hexagonal diamond Si (P63/mmc) by r²SCAN shifted to the HSE06 gap → refractive index at 589 nm (across c) 3.72, refractive index at 589 nm (along c) 3.92; vs experiment: Si (Fd-3m): refractive index 3.49 (at 1350 nm), refractive index 3.4179 (at 10000 nm, 300 K)